{"formula": "B5As3Sb2", "sg": "C2", "case": "(100) surface, 3.9 Å film", "xc": "r²SCAN", "surface energy [J/m2]": 1.53}
{"formula": "RbLi2InCl6", "sg": "R-3, no. 148", "case": "(11-20) surface plane, 6.4 Å film", "xc": "PET-OMAD-S+D3(BJ) (machine-learned potential)", "surface energy [J/m2]": 0.29}